First-principles data

CO adsorbate on the Ti-terminated face of bare TiN(111), coverage 1.08 per nm², intact; RPBE (remark: the slab's magnetism is unchecked); shortest bond from adsorbate C to surface Ti: 1.98 Å
CO(ads) on the mixed Si–Ti termination of C54-TiSi$_2$(131) (unit cell edges a < b < c); rev-vdW-DF2; shortest bond from adsorbate C to surface Ti: 1.98 Å; shortest bond from adsorbate C to surface Si: 2.25 Å; shortest bond from adsorbate O to surface Ti: 2.03 Å; C-O bond length within the adsorbate: 1.26 Å